gaseous InF3(NHMe2)⁻, doublet, anion of: (dimethylamine)trifluoroindium; ωB97X-D3(BJ); zero-point energy: 2.710 eV
gaseous TiF3(NH2)⁺, doublet, cation of: amidotrifluorotitanium; ωB97X-D3(BJ); zero-point energy: 0.852 eV; ω$_{min}$ (harmonic): 75 1/cm; highest harmonic frequency: 3513 1/cm
gaseous Nb(NtBu)(OH)3, name: (tert-butylimido)trihydroxoniobium; ωB97X-D3(BJ); zero-point energy: 4.540 eV
gaseous SiMe3(OMe), name: methoxytrimethylsilane; ωB97X-D3(BJ); zero-point energy: 4.189 eV
gaseous RuF2Cl2⁺, doublet, cation of: dichlorodifluororuthenium; ωB97X-D3(BJ); zero-point energy: 0.206 eV; ω$_{min}$ (harmonic): 125 1/cm; highest harmonic frequency: 810 1/cm
gaseous GeMe(OH)⁺, doublet, cation of: hydroxo(methyl)germanium; ωB97X-D3(BJ); zero-point energy: 1.338 eV; ω$_{min}$ (harmonic): 39 1/cm; highest harmonic frequency: 3826 1/cm
gaseous SeH, name: selenium monohydride; ωB97X-D3(BJ); zero-point energy: 0.154 eV; harmonic vibrational frequency: 2482 1/cm
gaseous SnCl3(OtBu)⁻, doublet, anion of: (tert-butoxo)trichlorotin; ωB97X-D3(BJ); zero-point energy: 3.503 eV
gaseous RhOBr⁺, quartet, cation of: bromooxorhodium; ωB97X-D3(BJ) (remark: a ground state's spin is unsure); zero-point energy: 0.089 eV
gaseous Ga(NEtMe)3⁺, doublet, cation of: tris(ethylmethylamido)gallium; ωB97X-D3(BJ); zero-point energy: 9.056 eV
gaseous GaMe2(NMe2), name: (dimethylamido)dimethylgallium; ωB97X-D3(BJ); zero-point energy: 4.200 eV
gaseous IrO, name: iridium monoxide; ωB97X-D3(BJ) (remark: a ground state's spin is unsure); zero-point energy: 0.062 eV; harmonic vibrational frequency: 1001 1/cm